Simulation summary

[PET-MAD-S 1.6 (machine-learned potential)] SnGe4Se2Te3 [R3m] (remark: doubtful: it relaxed to a cell whose proportions differ from the given one's by over 8%): volume = 27.2 Å³/atom